Computed values

gamma-brass In<sub>4</sub>Au<sub>9</sub> by DFT (r2SCAN) => absorption of a small sphere in water (400 to 700 nm) 14 μm²/μm³, absorption of a small sphere in water (700 to 1350 nm) 2.2 μm²/μm³